Calculated properties

| Compound | Method | d_min(Y-C) to the leaving ligand in the reactant [Å] | Maximum Y–C bond distance to the dissociating ligand in the undissociated reactant [Å] | Summed Wiberg-Mayer bond order to the departing ligand | Σq_Bader over the atoms of the leaving ligand, reactant state [e] | Electronic bond dissociation energy without fragment relaxation [kJ mol⁻¹] |
|---|---|---|---|---|---|---|
| gas-phase reaction Y(EtCp)3 → Y(EtCp)2 + EtCp | PBE0-D3(BJ) | 2.644 | 2.715 | 0.99 | -0.65 | 431 |
| the gas-phase reaction YCp3(C2H4) → YCp3 + C2H4 | PBE0-D3(BJ) | 3.137 | 3.176 | 0.19 | 0.00 | 42 |